Calculated properties

Fe9Ge (C2/m) by DFT (r2SCAN) → nearest neighbours (Fe–Fe) 2.45 Å, nearest neighbours (Fe–Ge) 2.49 Å
BaV8O21 (P-1) by DFT (r2SCAN) → mean electron mass 1.70 electron masses
monoclinic KAgSe₂ (C2/c, #15) by r²SCAN+rVV10 → energy above hull 22 meV/atom, cohesive energy 3.00 eV/atom, density 4.77 g/cm³
Mo2CoRh (Pmmm) by DFT (r2SCAN) → colour CIELAB (L*) 85, colour CIELAB (a*) 1, colour CIELAB (b*) 0.00, colour CIELAB (C*) 1